Computed values

Within GGA-PBEsol, the (001) surface of CaZnSn (Pnma) (7.9 Å film) is found to have a work function of 2.80 eV.
The (001) surface of TiTa (P4/nmm) (19.3 Å film) was studied in DFT-LDA, where its work function equals 3.54 eV.
The (11-20) surface of SrMgZn2Ge2 (P-3m1, no. 164) (6.4 Å thick film) was studied in r2SCAN+SOC, where its work function equals 4.08 eV.
The (100) surface of CuAl2-type AgIn2 (13.6 Å thick film) was studied in r2SCAN meta-GGA, where its work function equals 4.10 eV.
Within GGA-PBEsol, the (001) surface of Mn4CuS8 (F-43m, no. 216) (4.6 Å thick film) (remark: not the ground state) is found to have a work function of 5.36 eV.
The (110) surface of HfZr2CN2 (I4/mmm, no. 139) (6.9 Å thick film) was studied in r2SCAN meta-GGA, where its work function equals 2.50 eV.
Within r2SCAN meta-GGA, a slab cut parallel to the (11-20) plane of TaCo2NiSi5 (slab thickness of about 8 Å, indexed in the ordered cell, Co atoms nearest the surface replaced with Ir) is found to have a work function of 4.71 eV.
The (10-10) surface of Sc3IrRh2Sn3 (P-62m) (6.4 Å film) was studied in GGA-PBEsol, where its work function equals 3.95 eV.
The (100) surface of Co2Ni3Al2 (C2/m, no. 12) (11.2 Å thick film) was studied in GGA-PBEsol, where its work function equals 4.34 eV.
Within HISS, the (001) surface of Ti2V3C4 (C2/m, no. 12) (6.3 Å thick film) is found to have a work function of 3.04 eV.
Within HSE06 hybrid DFT, the (11-20) surface of Sr2LaRh (R3m, no. 160) (10.4 Å thick film) is found to have a work function of 2.49 eV.
Within HSE06 hybrid DFT, the (11-20) surface of Pt2Zn4AlSi (P-6m2, no. 187) (6.3 Å thick film) is found to have a work function of 4.76 eV.
Within r2SCAN meta-GGA, the (001) surface of Sc6Ru5Co (Immm, no. 71) (20.0 Å thick film) is found to have a work function of 4.14 eV.
The (110) surface of VCrMnSi (F-43m, no. 216) (8.0 Å thick film) was studied in GGA-PBEsol (remark: doubtful), where its work function equals 4.72 eV.
Within r2SCAN+SOC, the (10-10) surface of ZrTiSn (P-62m) (6.4 Å film) is found to have a work function of 3.86 eV.
Within rev-vdW-DF2, the (101) surface of Sr2BiF2 (I4/mmm, no. 139) (15.5 Å thick film) (remark: doubtful) is found to have a work function of 2.43 eV.
Within SOGGA, the (100) surface of Nb6WPt (I4/mmm, no. 139) (4.6 Å thick film) is found to have a work function of 4.34 eV.
A 2D slab of Co2AsTe2 (P63/mmc, no. 194) (4 ML) was studied in vdW-DF3-opt2, where its work function equals 4.85 eV.
Within DFT-LDA, a slab cut parallel to the (100) plane of Pd2Zn5 (thickness ~13 Å, Hg replacing the outermost Zn atoms) is found to have a work function of 3.82 eV.
Within GGA-PBEsol, the (10-10) surface of YRh2Sn (P63/mmc, no. 194) (7.7 Å thick film) is found to have a work function of 3.91 eV.
Within r2SCAN meta-GGA, the (001) surface of Ni5SnAs2 (Immm, no. 71) (16.7 Å thick film) is found to have a work function of 5.06 eV.
Within r2SCAN meta-GGA, a (100) film of FePt2Ni8 (about 12 Å thick (on the ordered crystal's own axes), with Co for the outermost Pt) is found to have a work function of 4.34 eV.
A slab cut parallel to the (110) plane of Zr3AlN (thickness ≈ 10 Å) was studied in r2SCAN meta-GGA, where its work function equals 3.28 eV.
Within DFT-LDA, a Bi substitutional on Se (next to 2 Mo and 1 Zr) in a sheet of ZrMoSe4 (1 of 24 replaced) (remark: doubtful: a missing or small moment may come from starting with too little spin, or none) is found to have a work function of 5.93 eV.